Task: estimate the SevenNet-l3i5 (machine-learned potential) result for Ba2Ir2N3F3 (#42) (remark: doubtful: it relaxed to a cell whose proportions differ from the given one's by over 8%).
Answer: lowest optical-branch frequency at the BZ center (negative for an imaginary mode) -32.05 1/cm

Task: estimate the SevenNet-l3i5 (machine-learned potential) result for ScBi2AlO6 (#146).
Answer: lowest optical-branch frequency at the BZ center (negative for an imaginary mode) 86.33 1/cm

Task: estimate the r2SCAN meta-GGA result for Sn2HfTiO6 (#107).
Answer: lowest optical-branch frequency at the BZ center (negative for an imaginary mode) -75.97 1/cm

Q: What does PET-OMAD-S (machine-learned potential) give for Li4AgCl5 (#166)?
A: The lowest optical-branch frequency at the BZ center (negative for an imaginary mode) is 49.71 1/cm.

Task: estimate the SevenNet-l3i5 (machine-learned potential) result for HfWSiPd (#47) (under 10 GPa) (remark: doubtful: it relaxed to a cell whose proportions differ from the given one's by over 8%).
Answer: lowest optical-branch frequency at the BZ center (negative for an imaginary mode) 94.87 1/cm

Task: estimate the DFT (PBEsol) result for Hf3ZrO8 (#38) (uniaxial strain ∥ [001]: +3%).
Answer: lowest optical-branch frequency at the BZ center (negative for an imaginary mode) 64.68 1/cm, average ε_∞ 5.186 and long-wavelength index of refraction (isotropic average) 2.277

Task: estimate the DFT (PBE) result for MgPbTi2O6 (I4mm).
Answer: lowest optical-branch frequency at the BZ center (negative for an imaginary mode) -52.15 1/cm, average ε_∞ 4.995, long-wavelength index of refraction (isotropic average) 2.235 and optical anisotropy Δn (n_e − n_o) -0.038

Task: estimate the MACE-MPA-0 (machine-learned potential) result for Al3NPAs (#156).
Answer: lowest optical-branch frequency at the BZ center (negative for an imaginary mode) 83.48 1/cm

Task: estimate the PET-OMat-S (machine-learned potential) result for MnSe (P63/mmc) (+0.5% uniaxial strain along [0001]).
Answer: lowest optical-branch frequency at the BZ center (negative for an imaginary mode) 126.2 1/cm

Q: What does PET-OMAD-S (machine-learned potential) give for Hf3Zr2N5 (R-3m)?
A: The lowest optical-branch frequency at the BZ center (negative for an imaginary mode) is 83.32 1/cm.

Q: What does GFN1-xTB (tight binding) give for NbWMo2S8 (#25)?
A: The lowest optical-branch frequency at the BZ center (negative for an imaginary mode) is 19.20 1/cm.

Q: What does DFT (PBEsol) give for Ta2S5 (#65)?
A: The lowest optical-branch frequency at the BZ center (negative for an imaginary mode) is -105.7 1/cm.